DFT results

An O atom (of a hydroxyl; neighbours Ga at 1.87 Å (which has 5 O), In at 2.09 Å (6 O); H at 0.995 Å; 1.0 Å from the defect) at an O vacancy holding two H (charge +2; as one H on metal and a hydroxyl; the missing O was bonded to 2 In, 1 Ga and 1 Zn; nearest metals In at 2.0 Å, Zn at 2.1 Å, Ga at 2.3 Å, In at 2.8 Å and Zn at 3.2 Å) in amorphous InGaZnO4 was studied in HSE06 ΔSCF on r2SCAN geometries (remark: a learned potential made the glass; without the cell's charged background, about 0.2 eV higher per unit of positive charge), where its O 1s XPS binding energy shift vs. the mean over O atoms in the defect-free film equals 1.58 eV.

Si-Si oxidation in the Si(OH)3-SiH3 silicon cluster model by H2O2(aq) (2 further explicit waters, etchant at 1 mol/L, multistep oxidation) was studied in ωB97M-V/SMD//B3LYP-D4 (remark: this method missed its lab check), where its free energy of the pre-reaction complex with respect to the isolated reactants at 25 °C equals 17.4 kJ mol⁻¹, its ΔG(INT1, adduct) at 25 °C relative to separated reactants equals 80.1 kJ mol⁻¹, its ΔG of the second intermediate vs. separated reactants (adduct, 25 °C) equals 54.5 kJ mol⁻¹, its Gibbs energy of the third transition state relative to the separated reactants (Si-O forms, Si-Si breaks, O-O breaks and H transfer, 25 °C) equals 94.8 kJ/mol and its G(product complex) − G(separated reactants) at 25 °C equals -537.8 kJ mol⁻¹.

Trimethylaluminium adsorbed on a full inhibitor layer of acetic acid (bound by AcOH + OH* → C2H3O2* + H2O; 3.4 per nm²) on a-SiO2 (4.1 OH/nm²) (1.45 nm² cell, gas at 10 Pa) was studied in transition-state theory on optB88-vdW//r2SCAN+rVV10 (remark: not checked against measurements; one patch of a glass that a learned potential made; the slab has a lower form; with estimated vibrations), where its lg θeq for molecular adsorption at 250 °C, with no reactions considered equals -2.7.

Within r2SCAN-D4//ωB97X-D3(BJ), the gas-phase bond fission of CoF3 yielding CoF2 + F (remark: not checked against measurements) is found to have a BDE at 0 K of 3.67 eV.